First-principles data

r2SCAN+rVV10 run on WCl5 adsorbed at a hydroxylated wurtzite ZnO(0001) surface bearing 5.6 OH in bridging sites per nm², associative (non-dissociative) adsorption at 0.92 nm⁻² (remark: the slab has an unscreened polarization field; at best metastable, as a reacted form is lower in r2SCAN+rVV10; a bond of the surface opens) finished: shortest Cl(adsorbate)-Zn(surface) bond length = 2.33 Å, shortest W(adsorbate)-O(surface) bond length = 1.75 Å, d_min(H···Cl) for O-H···Cl hydrogen bonds donated by the surface = 2.17 Å, largest Δd(W-Cl) on adsorption = 0.282 Å